Calculated properties

Compound	Symmetry	Theory	Lowest zone-center optical phonon frequency (negative if imaginary) [1/cm]
MoTi4C4	#87	MACE-MPA-0 (machine-learned potential)	155.9
B4P2AsSb	#160	DFT (PBEsol)	95.47
In4Cu	#125	MACE-MPA-0 (machine-learned potential)	39.51
Ga5Au2	#15	DFT (PBEsol)	-34.76
Ca8PN4	F-43m	DFT (PBEsol)	115.8
Al3CuZr3Si2	#189	DFT (PBEsol)	130.0
CoSc2SiGe	#12	DFT (PBEsol)	116.5
Sn4NiPd2	#166	MACE-MPA-0 (machine-learned potential)	61.67
Zn5Pt6Zr	#65	DFT (PBEsol)	68.33
Y3Sb2S	#164	PET-OMat-S (machine-learned potential)	83.40
Sr4Ca3Au2	C2/m	DFT (PBEsol)	34.40
ordered Hg0.6Zn0.4Te	#5	DFT (PBEsol)	29.36